[r2SCAN+rVV10] SnSe (space group #107), (110)-oriented surface: surface energy σ = 0.3 J m-2
[BSE on r2SCAN] Ba(BF4)2 (space group C2/m): F K-edge XLD = 1.66 Mb, redshift of the first fluorine K-edge peak from the conduction band onset by the Bethe-Salpeter equation = -1.2 eV